Relaxed structures from a DFT study of a Ge dangling bond (backed by three Ge) near the interface of Al2O3 on Ge(001)

They can include metastable forms and reference structures, such as a clean host or a free molecule. Learned potentials proposed many of the starting structures, and made any amorphous part.

A reaction's end (Al52Ge96H6O90), relaxed in r2SCAN:
244
Lattice="11.3521 0 0 0 11.3521 0 0.9681 0.4424 29.8057" pbc="T T T"
O 8.522 8.749 0.082
Ge 5.019 10.574 0.424
Ge 2.06 1.958 0.523
Ge 4.397 4.232 0.483
Ge 7.479 1.426 0.687
Ge 10.594 4.882 0.731
Ge 1.076 6.543 0.811
Ge 7.462 7.446 0.831
Ge 9.878 9.71 0.875
Ge 3.356 0.323 1.894
Ge 5.977 2.94 1.917
Ge 0.298 3.04 1.917
Ge 3.079 5.744 1.955
Ge 5.833 8.802 1.976
Ge 8.851 5.859 2.103
Ge 0.242 8.476 2.073
Ge 8.776 0.069 2.188
Ge 1.757 10.127 3.219
Ge 4.468 7.26 3.333
Ge 10.285 1.561 3.387
Ge 7.341 4.415 3.37
Ge 4.639 1.6 3.501
Ge 1.762 4.312 3.464
Ge 7.337 10.007 3.539
Ge 10.191 7.236 3.624
Ge 0.365 0.143 4.776
Ge 8.803 2.982 4.783
Ge 5.936 5.861 4.78
Ge 3.085 8.69 4.763
Ge 5.986 0.136 4.91
Ge 3.164 2.951 4.904
Ge 0.319 5.752 4.871
Ge 8.773 8.654 4.973
Ge 1.701 7.251 6.239
Ge 4.522 10.059 6.243
Ge 1.735 1.528 6.286
Ge 7.42 1.571 6.274
Ge 4.562 4.434 6.255
Ge 10.219 4.367 6.255
Ge 7.346 7.207 6.304
Ge 10.255 10.114 6.251
Ge 8.844 0.163 7.692
Ge 0.282 2.959 7.673
Ge 5.979 2.998 7.667
Ge 3.132 5.84 7.665
Ge 8.809 5.79 7.674
Ge 0.277 8.653 7.667
Ge 5.937 8.66 7.681
Ge 3.144 11.462 7.691
Ge 4.564 1.555 9.095
Ge 10.242 1.569 9.126
Ge 1.706 4.403 9.084
Ge 7.411 4.381 9.096
Ge 4.535 7.246 9.096
Ge 10.208 7.227 9.105
Ge 1.705 10.06 9.077
Ge 7.388 10.08 9.088
Ge 6.008 0.169 10.534
Ge 3.095 2.941 10.503
Ge 8.805 2.969 10.533
Ge 5.99 5.827 10.458
Ge 11.649 5.819 10.533
Ge 3.099 8.65 10.491
Ge 8.786 8.651 10.525
Ge 11.68 11.495 10.493
Ge 4.566 4.394 11.812
Ge 10.252 4.352 11.945
Ge 7.349 7.215 11.947
Ge 4.511 10.085 11.864
Ge 10.236 10.116 11.875
Ge 1.691 1.524 11.998
Ge 7.434 1.567 12.009
Ge 1.697 7.281 11.962
Ge 3.178 5.788 13.233
Ge 5.928 3.039 13.31
Ge 8.824 5.783 13.32
Ge 5.87 8.673 13.292
Ge 11.556 2.87 13.448
Ge 11.625 8.772 13.352
Ge 3.143 11.435 13.39
Ge 8.956 11.519 13.397
Ge 1.804 4.331 14.615
Ge 7.363 10.096 14.581
Ge 4.642 1.494 14.738
Ge 4.465 7.217 14.74
Ge 10.188 7.311 14.68
Ge 7.442 4.333 14.772
Ge 1.638 10.169 14.922
Ge 10.11 1.64 15.132
Ge 11.758 5.88 15.819
Ge 6.47 0.501 15.958
Ge 6.25 6.069 15.978
Ge 8.553 8.584 16.021
Ge 3.086 2.811 16.088
Ge 2.765 8.357 16.149
Ge 7.927 2.488 16.371
Ge 0.538 0.462 16.554
O 7.458 7.247 16.665
O 1.482 7.059 16.818
O 1.684 1.989 17.038
H 11.041 5.175 16.984
O 6.359 3.12 17.379
O 9.096 9.508 17.374
H 6.036 11.467 17.355
O 3.589 9.071 17.477
O 3.57 3.546 17.639
H 3.437 0.359 17.733
O 5.776 5.844 17.71
H 3.981 0.73 18.09
O 8.696 2.324 18.055
O 11.714 11.02 18.079
O 6.477 9.15 18.201
Al 5.24 4.222 18.39
Al 6.603 7.34 18.541
Al 1.818 3.162 18.56
Al 0.986 6.759 18.584
Al 4.785 9.159 18.697
O 1.686 5.093 18.801
Al 7.04 2.401 18.981
O 11.393 3.068 18.989
Al 8.346 9.367 18.983
O 5.773 1.262 19.244
O 1.263 8.331 19.18
O 10.747 6.207 19.33
O 8.144 7.57 19.382
Al 11.694 9.787 19.373
Al 9.858 2.219 19.538
O 5.069 7.66 19.581
O 6.602 3.947 19.728
O 4.36 4.77 19.823
O 10.061 9.165 19.828
Al 11.181 4.58 20.044
O 4.468 10.363 19.952
O 7.707 10.645 20.053
O 2.482 3.005 20.212
Al 6.024 11.272 20.236
O 8.104 1.879 20.346
Al 2.702 4.921 20.327
Al 9.784 7.437 20.326
O 10.261 0.691 20.553
O 9.752 3.739 20.692
O 1.356 10.694 20.692
Al 5.616 4.418 21.134
O 2.952 6.57 21.08
Al 3.092 10.464 21.095
O 1.054 4.963 21.282
Al 4.525 7.488 21.269
Al 8.55 11.653 21.352
Al 8.394 3.109 21.611
Al 11.617 0.435 21.652
O 5.647 6.114 21.707
O 11.165 7.378 21.72
O 8.771 6.97 21.814
Al 2.718 2.386 21.864
Al 1.394 6.611 21.927
O 3.444 0.645 22.017
O 3.501 8.977 22.012
O 6.263 11.511 22.008
O 4.559 3.289 22.058
O 6.239 8.505 22.115
O 0.961 1.891 22.32
O 7.249 4.199 22.344
Al 7.068 6.97 22.285
O 8.808 1.661 22.577
O 8.5 10.326 22.68
Al 4.899 0.591 23.07
Al 10.033 7.096 23.055
Al 6.757 9.861 23.117
O 11.266 10.882 23.155
O 2.569 3.246 23.493
O 1.717 6.697 23.59
Al 4.29 3.453 23.809
Al 3.844 9.054 23.765
O 5.101 10.366 23.876
Al 0.893 2.685 24.049
O 7.393 6.43 23.955
Al 9.755 10.24 23.979
Al 7.107 4.574 24.104
O 10.38 5.775 24.229
O 9.999 8.445 24.182
O 4.823 1.823 24.318
Al 8.859 1.824 24.29
O 10.288 2.884 24.433
O 4.435 7.587 24.389
O 5.301 4.762 24.527
O 7.368 2.75 24.584
O 2.578 10.005 24.642
Al 1.041 10.904 24.56
Al 12.127 5.914 24.725
O 7.136 9.11 24.842
O 9.019 11.559 25.004
O 1.314 1.225 25.053
O 0.87 4.229 25.185
Al 9.931 4.392 25.396
Al 4.901 6.33 25.44
Al 7.644 7.457 25.376
O 11.209 10.06 25.587
O 8.153 4.705 25.679
Al 10.718 8.246 25.944
Al 5.168 1.464 26.061
O 12.016 6.967 26.145
O 6.572 11.723 26.189
Al 7.299 3.234 26.341
Al 6.417 9.964 26.277
O 9.045 7.628 26.416
Al 3.239 10.133 26.366
O 3.718 0.566 26.459
O 6.34 6.873 26.473
O 2.763 3.083 26.658
O 3.769 5.867 26.72
Al 8.388 11.669 26.744
Al 2.119 1.429 26.758
O 5.648 2.976 26.828
O 8.501 2.138 26.936
Al 0.91 3.828 26.962
O 2.753 8.495 26.966
O 4.875 9.587 26.962
O 10.448 4.045 27.053
O 1.69 10.96 27.23
Al 2.143 6.82 27.272
O 7.91 9.951 27.333
Al 11.261 10.563 27.441
O 11.935 2.155 27.493
Al 3.469 4.334 27.612
O 9.98 11.733 27.586
O 10.713 8.896 27.662
Al 10.138 2.266 27.773
O 1.777 5.074 27.871
Al 8.982 8.656 27.951
Al 6.397 6.815 28.281
Al 3.884 8.604 28.434
O 6.243 5.179 28.876
O 8.004 7.447 28.904
H 5.543 10.534 28.876
O 2.611 1.352 28.995
O 2.554 7.313 28.975
Al 2.135 11.031 28.998
O 5.252 7.783 29.074
H 10.975 5.053 29.165
O 11.77 10.788 29.308
O 9.618 2.595 29.442
O 3.957 3.766 29.368
O 3.297 9.91 29.458
O 7.32 0.748 29.669

A reaction's end (Al52Ge96H6O90), relaxed in r2SCAN:
244
Lattice="11.3521 0 0 0 11.3521 0 0.9681 0.4424 29.8057" pbc="T T T"
O 8.531 8.763 0.075
Ge 5.035 10.573 0.429
Ge 2.078 1.959 0.507
Ge 4.413 4.231 0.472
Ge 7.503 1.419 0.695
Ge 10.603 4.875 0.724
Ge 1.084 6.538 0.806
Ge 7.474 7.455 0.825
Ge 9.893 9.719 0.868
Ge 3.365 0.321 1.888
Ge 5.991 2.936 1.91
Ge 0.309 3.029 1.904
Ge 3.091 5.738 1.945
Ge 5.844 8.799 1.98
Ge 8.86 5.856 2.092
Ge 0.253 8.473 2.063
Ge 8.788 0.059 2.2
Ge 1.77 10.12 3.215
Ge 4.48 7.25 3.328
Ge 10.303 1.552 3.383
Ge 7.353 4.41 3.364
Ge 4.652 1.595 3.495
Ge 1.772 4.301 3.452
Ge 7.349 9.994 3.545
Ge 10.202 7.23 3.615
Ge 0.378 0.131 4.774
Ge 8.817 2.971 4.774
Ge 5.945 5.849 4.777
Ge 3.097 8.678 4.757
Ge 5.996 0.127 4.906
Ge 3.172 2.942 4.897
Ge 0.329 5.74 4.861
Ge 8.783 8.638 4.973
Ge 10.233 4.351 6.249
Ge 1.712 7.236 6.231
Ge 4.534 10.044 6.238
Ge 10.266 10.1 6.247
Ge 1.749 1.514 6.283
Ge 7.435 1.56 6.268
Ge 4.569 4.422 6.25
Ge 7.356 7.19 6.304
Ge 8.853 0.145 7.689
Ge 0.295 2.941 7.672
Ge 5.987 2.983 7.657
Ge 3.141 5.826 7.664
Ge 8.815 5.763 7.668
Ge 0.287 8.635 7.658
Ge 5.947 8.644 7.68
Ge 3.156 11.445 7.687
Ge 4.583 1.533 9.087
Ge 10.252 1.548 9.125
Ge 1.722 4.38 9.087
Ge 7.411 4.362 9.093
Ge 4.546 7.228 9.097
Ge 10.219 7.201 9.09
Ge 1.715 10.04 9.068
Ge 7.399 10.06 9.088
Ge 3.126 2.921 10.502
Ge 8.794 2.935 10.524
Ge 5.998 5.809 10.465
Ge 11.65 5.793 10.525
Ge 3.109 8.635 10.486
Ge 8.791 8.61 10.512
Ge 6.018 11.5 10.535
Ge 11.691 11.468 10.491
Ge 4.6 4.356 11.834
Ge 10.215 4.343 11.921
Ge 1.706 7.256 11.945
Ge 4.516 10.069 11.865
Ge 10.243 10.068 11.855
Ge 1.726 1.494 11.985
Ge 7.434 1.544 12.026
Ge 7.358 7.194 11.961
Ge 3.184 5.759 13.208
Ge 5.893 8.677 13.294
Ge 11.625 8.73 13.338
Ge 11.561 2.859 13.366
Ge 5.952 3.006 13.372
Ge 8.795 5.732 13.352
Ge 3.2 11.444 13.412
Ge 8.905 11.41 13.374
Ge 1.76 4.318 14.559
Ge 4.508 7.168 14.701
Ge 10.174 7.286 14.672
Ge 7.266 10.146 14.676
Ge 4.748 1.419 14.832
Ge 7.508 4.221 14.871
Ge 1.694 10.099 14.879
Ge 10.254 1.449 14.985
Ge 11.748 5.863 15.819
Ge 3.003 2.747 15.975
Ge 6.296 6.03 15.95
Ge 8.533 8.577 15.997
Ge 2.8 8.292 16.12
Ge 8.268 2.226 16.196
Ge 6.44 0.411 16.373
Ge 0.605 0.354 16.518
O 7.468 7.214 16.685
O 1.494 7.03 16.814
O 1.657 1.918 17.008
H 11.062 5.146 16.997
O 9.106 9.47 17.366
H 3.938 0.411 17.539
O 3.371 3.622 17.516
O 3.565 9.065 17.457
O 6.082 3.203 17.599
O 5.656 5.915 17.658
H 3.336 0.494 17.971
O 8.731 2.495 17.954
O 11.702 10.989 18.072
Al 4.926 4.336 18.173
O 6.46 9.147 18.186
Al 1.78 3.183 18.52
Al 6.592 7.342 18.516
Al 0.998 6.742 18.588
Al 4.766 9.142 18.666
O 1.737 5.11 18.82
H 4.981 1.373 18.858
Al 7.084 2.569 18.896
O 11.4 3.074 18.979
Al 8.372 9.33 18.972
O 1.28 8.31 19.189
O 10.759 6.183 19.337
O 5.78 1.322 19.391
O 8.133 7.548 19.375
Al 11.7 9.759 19.369
Al 9.862 2.212 19.516
O 5.053 7.67 19.582
O 4.458 4.697 19.8
O 10.07 9.133 19.828
O 4.461 10.403 19.892
O 7.709 10.592 20.049
O 8.149 1.753 20.142
O 6.943 3.86 20.108
Al 11.156 4.557 20.072
O 2.527 2.971 20.156
Al 2.754 4.879 20.326
Al 9.782 7.405 20.331
Al 6.057 11.166 20.274
O 10.294 0.682 20.556
O 9.721 3.706 20.653
O 1.374 10.683 20.673
O 2.979 6.52 21.087
Al 3.099 10.468 21.084
Al 5.667 4.436 21.186
Al 8.582 0.329 21.305
O 1.079 4.901 21.278
Al 4.525 7.492 21.274
Al 8.166 3.205 21.38
Al 11.645 0.426 21.642
O 5.642 6.138 21.702
O 11.174 7.323 21.722
O 8.768 6.974 21.821
Al 2.71 2.402 21.855
Al 1.404 6.549 21.928
O 3.449 0.655 21.995
O 3.522 8.985 21.989
O 6.229 11.493 21.997
O 4.527 3.342 22.053
O 6.261 8.518 22.121
O 0.969 1.895 22.295
Al 7.07 6.963 22.313
O 8.612 1.757 22.451
O 7.25 4.275 22.464
O 8.51 10.372 22.666
Al 4.885 0.596 23.077
Al 10.03 7.095 23.062
Al 6.772 9.876 23.126
O 11.277 10.89 23.144
O 2.555 3.251 23.488
O 1.734 6.656 23.588
Al 4.274 3.484 23.815
Al 3.849 9.067 23.758
O 5.098 10.377 23.878
Al 0.873 2.69 24.034
O 7.384 6.468 23.994
Al 9.757 10.27 23.977
Al 8.804 1.872 24.16
Al 7.107 4.599 24.178
O 10.373 5.787 24.243
O 9.999 8.464 24.168
O 4.819 1.848 24.299
O 10.266 2.884 24.376
O 4.437 7.6 24.374
O 5.283 4.785 24.549
O 7.352 2.759 24.649
O 2.576 10.011 24.629
Al 1.041 10.914 24.557
Al 12.12 5.914 24.732
O 7.146 9.154 24.847
O 1.306 1.235 25.041
O 9.011 11.631 24.953
O 0.844 4.223 25.178
Al 9.931 4.375 25.385
Al 4.903 6.358 25.444
Al 7.642 7.502 25.393
O 11.195 10.079 25.571
O 8.158 4.716 25.723
Al 10.719 8.26 25.94
Al 5.165 1.497 26.048
O 12.022 6.982 26.14
O 6.569 0.406 26.178
Al 6.423 10.004 26.29
O 3.721 0.577 26.429
Al 7.296 3.246 26.396
O 9.048 7.663 26.419
Al 3.249 10.141 26.358
O 6.337 6.911 26.481
O 2.769 3.091 26.623
Al 2.126 1.437 26.744
O 3.78 5.881 26.722
Al 8.396 11.72 26.713
O 5.616 3.012 26.839
Al 0.919 3.826 26.957
O 10.452 4.026 27.044
O 2.771 8.498 26.953
O 4.883 9.609 26.967
O 8.463 2.159 27.051
O 1.699 10.964 27.215
Al 2.154 6.821 27.267
O 7.927 9.994 27.322
Al 11.269 10.582 27.429
O 11.955 2.159 27.503
O 9.998 11.757 27.538
Al 3.501 4.324 27.584
O 10.725 8.917 27.656
Al 10.149 2.272 27.79
O 1.794 5.072 27.854
Al 8.99 8.694 27.953
Al 6.4 6.834 28.286
Al 3.882 8.612 28.434
O 6.266 5.192 28.872
O 8.004 7.479 28.897
H 5.559 10.528 28.882
O 2.642 1.356 28.972
O 2.543 7.327 28.968
Al 2.139 11.043 28.987
O 5.245 7.787 29.081
H 10.992 5.053 29.155
O 11.772 10.816 29.298
O 3.975 3.767 29.353
O 9.685 2.57 29.484
O 3.293 9.918 29.454
O 7.341 0.741 29.681

A reaction's end (Al52Ge96H6O90), relaxed in r2SCAN:
244
Lattice="11.3521 0 0 0 11.3521 0 0.9681 0.4424 29.8057" pbc="T T T"
O 8.52 8.747 0.083
Ge 5.016 10.572 0.42
Ge 2.059 1.956 0.525
Ge 4.395 4.23 0.484
Ge 7.477 1.423 0.685
Ge 10.592 4.88 0.731
Ge 1.074 6.541 0.813
Ge 7.459 7.444 0.831
Ge 9.877 9.708 0.876
Ge 3.355 0.321 1.893
Ge 5.975 2.936 1.917
Ge 0.297 3.037 1.918
Ge 3.077 5.742 1.956
Ge 5.83 8.801 1.975
Ge 8.849 5.857 2.103
Ge 0.24 8.474 2.074
Ge 8.774 0.068 2.188
Ge 1.755 10.126 3.22
Ge 4.467 7.258 3.333
Ge 10.283 1.558 3.387
Ge 7.339 4.412 3.37
Ge 4.637 1.597 3.502
Ge 1.76 4.309 3.465
Ge 7.335 10.004 3.538
Ge 10.189 7.233 3.624
Ge 0.363 0.14 4.777
Ge 8.801 2.979 4.783
Ge 5.935 5.859 4.781
Ge 3.084 8.687 4.764
Ge 5.985 0.133 4.911
Ge 3.163 2.949 4.905
Ge 0.317 5.75 4.872
Ge 8.771 8.652 4.973
Ge 1.699 7.248 6.24
Ge 4.521 10.056 6.244
Ge 1.734 1.525 6.287
Ge 7.419 1.568 6.275
Ge 4.56 4.432 6.256
Ge 10.218 4.364 6.256
Ge 7.344 7.205 6.305
Ge 10.253 10.111 6.252
Ge 8.842 0.16 7.693
Ge 0.281 2.956 7.674
Ge 5.978 2.996 7.668
Ge 3.131 5.838 7.666
Ge 8.807 5.787 7.675
Ge 0.276 8.651 7.668
Ge 5.936 8.657 7.683
Ge 3.143 11.46 7.692
Ge 4.563 1.552 9.096
Ge 10.241 1.566 9.127
Ge 1.704 4.4 9.085
Ge 7.41 4.378 9.097
Ge 4.534 7.243 9.098
Ge 10.207 7.225 9.106
Ge 1.705 10.058 9.077
Ge 7.386 10.077 9.089
Ge 6.007 0.166 10.535
Ge 3.093 2.939 10.504
Ge 8.804 2.967 10.534
Ge 5.989 5.824 10.459
Ge 11.647 5.817 10.534
Ge 3.098 8.647 10.492
Ge 8.784 8.648 10.526
Ge 11.68 11.492 10.494
Ge 4.564 4.39 11.814
Ge 10.251 4.35 11.946
Ge 7.348 7.212 11.948
Ge 4.51 10.082 11.866
Ge 10.236 10.113 11.875
Ge 1.69 1.522 12
Ge 7.433 1.565 12.01
Ge 1.697 7.278 11.963
Ge 3.177 5.786 13.235
Ge 5.927 3.036 13.312
Ge 8.823 5.781 13.321
Ge 5.869 8.671 13.293
Ge 11.555 2.868 13.449
Ge 11.624 8.769 13.353
Ge 3.142 11.432 13.392
Ge 8.955 11.516 13.397
Ge 1.803 4.329 14.617
Ge 7.363 10.093 14.581
Ge 4.641 1.491 14.74
Ge 4.464 7.216 14.742
Ge 10.187 7.309 14.681
Ge 7.44 4.332 14.772
Ge 1.636 10.165 14.923
Ge 10.109 1.637 15.132
Ge 11.757 5.879 15.821
Ge 6.471 0.501 15.958
Ge 6.248 6.067 15.98
Ge 8.552 8.582 16.022
Ge 3.085 2.808 16.09
Ge 2.764 8.355 16.151
Ge 7.925 2.489 16.372
Ge 11.889 0.459 16.556
O 7.457 7.245 16.667
O 1.482 7.056 16.82
O 1.684 1.986 17.04
H 11.038 5.177 16.987
O 6.358 3.123 17.379
O 9.094 9.506 17.375
H 6.045 11.465 17.357
O 3.585 9.073 17.477
O 3.568 3.544 17.641
H 3.445 0.353 17.715
O 5.773 5.844 17.712
H 3.99 0.724 18.07
O 8.694 2.322 18.056
O 11.711 11.019 18.082
O 6.474 9.149 18.201
Al 5.238 4.221 18.391
Al 6.6 7.34 18.542
Al 1.817 3.16 18.561
Al 0.984 6.758 18.585
Al 4.782 9.16 18.698
O 1.683 5.091 18.803
Al 7.037 2.401 18.982
O 11.392 3.067 18.989
Al 8.343 9.367 18.984
O 5.768 1.265 19.242
O 1.261 8.33 19.181
O 10.744 6.206 19.331
O 8.14 7.569 19.384
Al 11.691 9.786 19.375
Al 9.856 2.218 19.539
O 5.066 7.66 19.581
O 6.599 3.947 19.728
O 4.358 4.769 19.825
O 10.058 9.164 19.83
Al 11.18 4.579 20.043
O 4.464 10.364 19.952
O 7.703 10.646 20.053
O 2.479 3.004 20.214
Al 6.021 11.275 20.236
O 8.101 1.879 20.348
Al 2.7 4.92 20.328
Al 9.781 7.435 20.327
O 10.257 0.69 20.554
O 9.751 3.737 20.692
O 1.354 10.693 20.693
Al 5.614 4.417 21.135
O 2.95 6.569 21.081
Al 3.089 10.464 21.096
O 1.052 4.962 21.283
Al 4.522 7.487 21.27
Al 8.545 11.653 21.353
Al 8.393 3.109 21.612
Al 11.613 0.434 21.653
O 5.645 6.113 21.707
O 11.163 7.377 21.721
O 8.769 6.968 21.816
Al 2.716 2.385 21.865
Al 1.392 6.61 21.928
O 3.442 0.644 22.018
O 3.499 8.976 22.012
O 6.261 11.512 22.007
O 4.557 3.288 22.059
O 6.237 8.503 22.116
O 0.958 1.89 22.322
O 7.248 4.199 22.345
Al 7.066 6.968 22.286
O 8.807 1.66 22.578
O 8.497 10.326 22.681
Al 4.898 0.591 23.071
Al 10.031 7.095 23.056
Al 6.755 9.86 23.118
O 11.263 10.881 23.157
O 2.567 3.245 23.494
O 1.715 6.697 23.591
Al 4.289 3.452 23.811
Al 3.843 9.054 23.766
O 5.1 10.366 23.875
Al 0.891 2.684 24.05
O 7.391 6.429 23.956
Al 9.752 10.239 23.979
Al 7.105 4.572 24.105
O 10.378 5.774 24.23
O 9.997 8.444 24.182
O 4.821 1.822 24.319
Al 8.858 1.823 24.291
O 10.287 2.883 24.435
O 4.433 7.587 24.39
O 5.299 4.762 24.527
O 7.367 2.749 24.585
O 2.577 10.005 24.644
Al 1.039 10.902 24.561
Al 12.126 5.913 24.726
O 7.134 9.109 24.843
O 9.018 11.557 25.005
O 1.312 1.223 25.054
O 0.869 4.228 25.186
Al 9.93 4.391 25.397
Al 4.899 6.329 25.441
Al 7.642 7.456 25.377
O 11.209 10.058 25.588
O 8.151 4.704 25.68
Al 10.717 8.245 25.945
Al 5.167 1.463 26.062
O 12.015 6.966 26.146
O 6.57 11.722 26.19
Al 7.297 3.233 26.342
Al 6.415 9.964 26.279
O 9.044 7.627 26.416
Al 3.238 10.132 26.368
O 3.717 0.565 26.46
O 6.338 6.871 26.474
O 2.761 3.082 26.659
O 3.768 5.866 26.721
Al 8.387 11.668 26.746
Al 2.118 1.427 26.759
O 5.646 2.975 26.829
O 8.5 2.137 26.936
Al 0.909 3.827 26.963
O 2.752 8.494 26.968
O 4.873 9.587 26.965
O 10.447 4.044 27.054
O 1.689 10.959 27.231
Al 2.142 6.819 27.273
O 7.91 9.949 27.334
Al 11.26 10.562 27.442
O 11.934 2.154 27.494
Al 3.467 4.332 27.613
O 9.979 11.732 27.587
O 10.711 8.895 27.663
Al 10.137 2.265 27.774
O 1.776 5.073 27.872
Al 8.98 8.655 27.952
Al 6.395 6.813 28.282
Al 3.882 8.603 28.436
O 6.242 5.177 28.877
O 8.002 7.446 28.905
H 5.541 10.532 28.872
O 2.61 1.351 28.996
O 2.551 7.312 28.976
Al 2.133 11.03 29
O 5.25 7.781 29.075
H 10.974 5.051 29.166
O 11.769 10.787 29.309
O 9.617 2.594 29.443
O 3.956 3.764 29.369
O 3.296 9.908 29.46
O 7.319 0.745 29.666
